Simulation summary

Crystal	Symmetry	Functional	Cell volume per atom [Å³/atom]
cubic Ir$_{2}$BeSi	Fm$\bar{3}$m, No. 225	r²SCAN	11.8
cubic LiMgZnAl	F$\bar{4}$3m, No. 216	GGA-PBEsol	16.8